DFT results

Calculations on the 8-formula-unit CaTiO3 perovskite supercell with 2 Zr substituted for Ti (one quasi-random cell, stress-free, space group P1, pseudocubic axes a ≤ b ≤ c) with DFT-PBEsol (remark: not checked against measurements; functionals give different space groups; the cell is polar, so this may be a frozen ferroelectric's response; includes local shifts around the defects) yield an ionic contribution to the polarization based on formal charges of 1.8 μC cm⁻². Calculations on Fe at the Ti position (Fe_Ti) in rock-salt TiN with DFT-PBEsol (remark: not checked against measurements) yield a relaxation volume ΔV_rel of -0.6 Å^3, a solute local moment of 2.8 μB, a ΔM_tot (defective minus pristine cell) of 3.2 μB, a formation energy sensitivity to equibiaxial tensile strain in the (001) plane, ∂E_form/∂ε of 17 meV/% and a strain coefficient of the formation energy for uniaxial stress along [100], tension positive of 7 meV/%. Calculations on Fe at the Ti position (Fe_Ti) in anatase (TiO2) with r²SCAN with HSE06 band edges (remark: less sure for a partly filled d or f shell; a charge may not be stable; the host's gap is unsure; this method missed its lab check) yield an ε(+/0) − E_v of 1.48 eV, an E_c − ε(+/0) of 2.15 eV, an ε(0/-) − E_v of 1.55 eV and an E_c − ε(0/-) of 2.09 eV. Calculations on wurtzite-type GaN ((0001) film at 0% biaxial strain) with DFT-r2SCAN (remark: not checked against measurements) yield a k_t² of 1.4 %.